Computed values

Formula, Symmetry, Method, E_form [eV per atom]
LiNiGa6, P4/mmm, optPBE-vdW, -0.2